First-principles data

YBi2O4Br (space group P4/mmm), mobile electrons; HSE06+SOC; Seebeck coefficient at room temperature and a carrier concentration of 1e+18 cm⁻³: -342 μV/K; Seebeck coefficient at room temperature and a carrier concentration of 1e+19 cm⁻³: -159 μV/K; Seebeck coefficient at room temperature and a carrier concentration of 1e+20 cm⁻³: -44 μV/K
ordered AgCd0.5Zn1.5GaS4 (space group P1), valence-band holes; HSE06+SOC; Seebeck coefficient at room temperature and a carrier concentration of 1e+18 cm⁻³: 546 μV/K; Seebeck coefficient at room temperature and a carrier concentration of 1e+19 cm⁻³: 352 μV/K; Seebeck coefficient at room temperature and a carrier concentration of 1e+20 cm⁻³: 182 μV/K; Seebeck coefficient at room temperature and a carrier concentration of 1e+21 cm⁻³: 73 μV/K
europium copper phosphide EuCuP (space group P63/mmc); r2SCAN; average Eu vibrational frequency ωav: 94 cm⁻¹; average Cu vibrational frequency ωav: 150 cm⁻¹; average P vibrational frequency ωav: 250 cm⁻¹
yttrium ruthenium oxide Y5Ru2O12 (space group C2/m); r2SCAN; phonon free energy at 50 K: 65 meV atom⁻¹; phonon free energy at 100 K: 64 meV atom⁻¹; phonon free energy at 200 K: 56 meV atom⁻¹; phonon free energy at 298 K: 40 meV atom⁻¹; phonon free energy at 600 K: -44 meV atom⁻¹; phonon free energy at 1000 K: -211 meV atom⁻¹